Calculations on skutterudite cobalt triarsenide in Im-3 with DFT-r2SCAN yield an isotropic shear modulus of 97.0 GPa, an isotropic Young's modulus of 231 GPa, an isotropic Poisson's ratio of 0.189, an elastic constant C11 of 270 GPa, an elastic constant C12 of 50.2 GPa and an elastic constant C13 of 50.2 GPa.
Calculations on magnesite (magnesium carbonate) with PBE0 yield an isotropic shear modulus of 68.7 GPa, an isotropic Young's modulus of 172 GPa, an isotropic Poisson's ratio of 0.248, an elastic constant C11 of 260 GPa, an elastic constant C12 of 76.5 GPa and an elastic constant C13 of 57.3 GPa. When it is measured, the shear modulus is 67.93 GPa (calcite type, 298 K, Hill average of single-crystal stiffnesses, ultrasonic pulse), the Young's modulus is 169.7 GPa (magnesite), the Poisson's ratio is 0.251 (calcite type, 298 K, Hill average of single-crystal stiffnesses, ultrasonic pulse), the C11 is 259 GPa (magnesite), the C12 is 75.6 GPa (magnesite) and the C13 is 58.8 GPa (magnesite).